Simulation summary

B₂NP [P3m1, No. 156], +1% uniaxial strain along [0001] / HSEsol / theoretical E_g: 0.87 eV
CaCdC₂O₆ [R-3, No. 148] / PBEsol+U / theoretical E_g: 3.59 eV